First-principles data

formula; symmetry; system; theory; remark; result
3C-SiC; F-43m; Mn on Si's site, 3C polytype, charge -1, spin 2, about Cs symmetry; PBEsol on HSE06 geometries; -; "total spin population on the C atoms 0.28 electrons; total spin population on the Mn atoms 3.04 electrons; total spin population on the Si atoms 0.68 electrons"
m-HfO2; -; Sn dopant on a Hf site complexed with a C dopant on an O site (Sn_{Hf}–C_{O}), defect charge -1, S = 1/2, O position (4 × Hf, d_avg = 2.20 Å), ~C1 point symmetry; PBEsol on HSE06 geometries; this charge is never the stable one; "total spin population on the C atoms 0.67 electrons; total spin population on the Hf atoms 0.11 electrons; total spin population on the O atoms 0.22 electrons; total spin population on the Sn atoms -0.01 electrons"
C; Fd-3m; Li on C's site, charge -1, spin 1, about Cs symmetry; HSE06 hybrid DFT; -; "total spin population on the C atoms 1.81 electrons; total spin population on the Li atoms 0.19 electrons"
diamond-cubic Ge; #227; substitutional S complexed with substitutional C (S_{Ge}–C_{Ge}), q = +1, S = 1/2, nearly C_3v, lattice parameters fixed at experimental values; DD-PBE0 on HSE06 geometries; -; "total spin population on the C atoms 0.53 electrons; total spin population on the Ge atoms 0.45 electrons; total spin population on the S atoms 0.02 electrons"